First-principles data

DFT-r2SCAN gives SnSi₂O₆ in C2/c a bulk modulus divided by modulus of rigidity of 1.65, a compressional wave velocity of 6.91 km/s, a transverse sound velocity of 4.00 km/s, an average speed of sound of 4.44 km/s, a Debye characteristic temperature of 575 K and a minimum lattice thermal conductivity κ_min of 1.6 W/(m K).

DFT-r2SCAN gives InPtF₇ in P2₁/c a mean Bader atomic volume of platinum of 12.1 Å^3, a mean Bader atomic volume of indium of 10.6 Å^3 and a mean Bader atomic volume of fluorine of 12.9 Å^3.

DFT-r2SCAN predicts that GaZnPt₂La in I4̄m2 has a mean Bader atomic volume of lanthanum of 21.1 Å^3, a mean Bader atomic volume of platinum of 24.7 Å^3, a mean Bader atomic volume of zinc of 13.4 Å^3 and a mean Bader atomic volume of gallium of 14.5 Å^3.

DFT-r2SCAN gives AgPd₂Ba in R3̄m an absorptive part of the interband relative permittivity at 0.5 eV of 1.5, an absorptive part of the interband relative permittivity at 0.75 eV of 1.1, an absorptive part of the interband relative permittivity at 1 eV of 5.2, an absorptive part of the interband relative permittivity at 1.25 eV of 7.7, an absorptive part of the interband relative permittivity at 1.5 eV of 8.6 and an absorptive part of the interband relative permittivity at 2 eV of 7.6.

DFT-r2SCAN predicts that Mg2Ir6B in Fm-3m has a perceptual lightness L* of 84, an a* of -4, a b* value of 10 and a CIELAB chroma of 11.

DFT-r2SCAN predicts that GaRhBa in P2₁3 has a Ba 5d partial density of states at the Fermi level per eV per Ba atom of 0.41, a Rh 4d partial density of states at the Fermi level per eV per Rh atom of 0.42, a Ga 4s partial density of states at the Fermi level per eV per Ga atom of 0.063 and a Ga 4p partial density of states at the Fermi level per eV per Ga atom of 0.65.

DFT-r2SCAN gives Pt₉Ca₃GeB₂ in P3̄m1 a mean Bader atomic volume of calcium of 12.4 Å^3, a mean Bader atomic volume of platinum of 21.5 Å^3, a mean Bader atomic volume of germanium of 14.2 Å^3 and a mean Bader atomic volume of boron of 5.6 Å^3.

DFT-r2SCAN predicts that Sn₂Zn₄Y₃ in C2/m has an unscreened free-carrier plasma energy ħω_p of 2.87 eV, an unscreened plasma energy (minimum over polarisation directions) of 2.09 eV, a lowest-energy plasmon of 13.57 eV, an absorptance averaged over the solar spectrum in the opaque limit of 48 %, a visible light transmission (VLT) through a 10 nm film of 28 % and a hyperbolic window width of 0.00 eV.

r2SCAN+rVV10 gives ZrScY₂Sb₂ in Immm an average volume per atom of 25 A^3/atom.

r2SCAN+rVV10 gives VAsTe4 in C2/m a closest V–Te contact distance of 2.71 angstrom and a closest As–Te contact distance of 2.80 angstrom.

DFT-r2SCAN predicts that BiAu₂Pd in Pmmn has an average Pd Bader charge of -0.19 e, an average Au Bader charge of -0.24 e and an average Bi Bader charge of 0.67 e.

r2SCAN+U+rVV10 gives MnCd₂TlBr₈ in P1̄ an average volume per atom of 31 A^3/atom.